{"formula": "Aurivillius-phase strontium bismuth tantalate", "sg": "Cmc21, No. 36", "xc": "G0W0 from r2SCAN (with r2SCAN's spin-orbit coupling added)", "computed spin-orbit-corrected G0W0 minimum direct gap [eV]": 4.22, "lowest direct bandgap relative to the fundamental bandgap (one-shot GW with spin-orbit interaction) [eV]": 0.06}
{"formula": "monoclinic rubidium molybdate", "xc": "r2SCAN", "E_form [eV per atom]": -2.27, "expt.": "formation enthalpy -1493.7 kJ/mol"}
{"formula": "BiMg2VO6", "sg": "Pnma", "xc": "r2SCAN", "computed bandgap energy [eV]": 3.73}
{"formula": "tetragonal CrK2CsO4", "sg": "I-42m, No. 121", "xc": "r2SCAN+U", "cell volume per atom [Å³ per atom]": 19.7}
{"formula": "monoclinic PdY3Si3", "sg": "C2/m, No. 12", "xc": "r2SCAN", "bulk modulus [GPa]": 101}
{"formula": "rhombohedral MnCa4O5", "sg": "R-3m, No. 166", "xc": "r2SCAN+U", "G [GPa]": 73, "Young's modulus (Y) [GPa]": 184}
{"formula": "triclinic RuBe8Cd15O24", "sg": "P1, No. 1", "case": "(-111) face", "xc": "r2SCAN", "remark": "may be polar", "surface energy γ [J m⁻²]": 0.86}
{"formula": "LiNb2CS2", "sg": "P3m1", "case": "no spin", "xc": "r2SCAN", "density [g/cc]": 4.91, "cohesive energy of the solid [eV per atom]": 5.82, "electronic density of states at the Fermi level N(E_F) [per eV per atom]": 0.223}
{"formula": "alpha2-trititanium aluminide", "case": "(0001) face", "xc": "RPBE", "DFT-RPBE adsorption energy E_ad of molecularly adsorbed H2O [eV]": -0.48}
{"formula": "ScHf2N3", "sg": "P-3m1", "xc": "r2SCAN, Reuss's bound at 300 K", "r2SCAN-calculated K_Reuss at 300 K [GPa]": 246.3}
{"formula": "orthorhombic OsEr2", "sg": "Pnma, No. 62", "xc": "r2SCAN", "cell volume per atom [Å³ per atom]": 22.9}
{"formula": "hexagonal AlNiY", "sg": "P-62m, No. 189", "xc": "r2SCAN", "degree of current spin polarization (negative when minority-spin dominated) [%]": 0.00, "smallest unscreened plasma frequency for any polarisation direction [eV]": 3.30, "free-carrier plasma frequency along the direction where it is highest [eV]": 5.16, "product of bulk resistivity and electron mean free path [10⁻¹⁶ Ω m²]": 12.6, "resistivity–mean free path product along the most favorable axis [10⁻¹⁶ Ω m²]": 8.2, "worst-axis ρλ product [10⁻¹⁶ Ω m²]": 17.3}
{"formula": "tetragonal IrHfCa", "sg": "P4/nmm, No. 129", "case": "(001) face", "xc": "the study of adsorption in the RPA (on RPBE's orbitals and structures)", "RPA site-preference energy of CO (top minus best other site) [eV]": 0.08}
{"formula": "Bi8PdSi7O28", "sg": "P1", "xc": "HSE06", "computed E_g^dir [eV]": 1.21}
{"formula": "tetragonal InV7", "sg": "I4/mmm, No. 139", "xc": "r2SCAN", "G [GPa]": 70, "Young's modulus (Y) [GPa]": 178}
{"formula": "CdSO4", "sg": "Cmcm", "xc": "r2SCAN", "bulk modulus [GPa]": 63}